Calculated properties

When Cl-for-Al substitution at the CSL interface of NiAl(110) and 3C-SiC(111) (Si-terminated) (solute coverage 1 atom per 1.16 nm², 10:14 coincidence cell, 10.9° rotation, SiC strained 1.4% and -0.6%) is calculated with r2SCAN meta-GGA (remark: this method missed its lab check; an idealized interface, with no sites tried inside the SiC; includes a transfer of charge that parted faces wouldn't have), the Rice-Wang change in work of separation per solute atom, solute on the SiC fracture surface (negative if embrittling) is -2.13 eV and the change in ideal work of separation per unit area on solute segregation, solute remaining on the SiC surface is -0.29 J/m².
We ran DFT (PBEsol) on the antipolar o-phase of HfO₂ with space group P 2_1/b 2_1/c 2_1/a (Pbca) (coherent with the (111) plane of the polar phase at +3% biaxial strain, in its own most stable orientation) (remark: not checked against measurements) and found that its energy relative to the polar o-phase (Pca2_1) film is 0.6 meV per formula unit.
When MoO2Cl2 adsorbed on a full inhibitor layer of trimethoxy(phenyl)silane (bound by SiPh(OMe)3 → SiC9H13O3* + ½ H2; 1.3 per nm²) on bare Mo(110) (1.54 nm² cell, gas at 10 Pa) is calculated with transition-state theory on rev-vdW-DF2//r2SCAN+rVV10 (remark: not checked against measurements; with estimated vibrations), the log₁₀ of the equilibrium fractional surface coverage of the undissociated molecule at 400 °C, reactions excluded is 0.0.
When an O atom (bonded to 2 In and 2 Zn at 1.92 to 2.61 Å) in amorphous In-Ga-Zn oxide (In:Ga:Zn = 5:1:3) (defect-free, quenched sample 3) is calculated with LAK on r2SCAN geometries (remark: such values missed their lab check; a learned potential made the glass), the oxygen-17 quadrupolar coupling C_Q is 1.79 MHz.
We ran HSE06 ΔSCF on a Si atom (bonded to 2 O at 1.61 to 1.65 Å and 2 C at 1.89 to 2.10 Å; 1.4 Å from the defect's centre; 0.5 Å into the amorphous SiO2 from the interface) at an O vacancy (charge 0; 0.6 Å into the amorphous SiO2 from the interface) in a stack of SiO₂ on a 4H-SiC(112̄0) substrate (remark: atoms' shifts narrowly missed their lab check; one small model of the interface; the frozen core made Si's shifts 12% too large in test molecules) and found that its Si 2p CLS vs. the same atom with the defect absent is 0.13 eV.
When nitrogen substituting for oxygen next to aluminum substituting for gallium (N_O–Al_Ga) in Ga1 In1 O4 Zn1 (P2/m) (Ga and Zn ordered in rows, charge +2, spin 1/2, on the O site with 2 Ga and 2 Zn at a mean 1.99 Å, about Cs symmetry, nucleus: Al with 4 O at 1.76 to 2.04 Å and 1 N at 1.85 Å, part of the defect, 1.85 Å from the atom with the most spin) is calculated with HSE06 hybrid DFT (remark: the isotropic part lacks core polarization), the isotropic component of the aluminum-27 hyperfine interaction is -15.0 MHz and the b(²⁷Al) = (A∥ − A_iso)/2 is 0.90 MHz.
We ran DD-RSH-CAM on yttrium substituting for aluminum (Y_Al) in Al7 N8 Sc1 (Cm) (atomically ordered alloy, substitution at the 2a Wyckoff site, 4 neighbouring N atoms, average site–N distance 1.91 Å) (remark: a charge may not be stable) and found that its (0/-) level relative to the valence band maximum is 5.97 eV and its (0/-) level's depth below the conduction band minimum is 0.05 eV.
When a neutral Kr atom interacting with a neutral Ag atom in vacuum (ΔE = E_pair − ΣE_atom, lowest electronic state identified) is calculated with scalar-relativistic LDA (remark: not checked against measurements), the potential energy of interaction with the atoms 0.7 Å apart is 830.9 eV, the potential energy of interaction with the atoms 0.8 Å apart is 510.3 eV, the potential energy of interaction with the atoms 0.9 Å apart is 311.5 eV, the potential energy of interaction with the atoms 1 Å apart is 192.0 eV, the potential energy of interaction with the atoms 1.1 Å apart is 120.8 eV and the potential energy of interaction with the atoms 1.2 Å apart is 77.62 eV.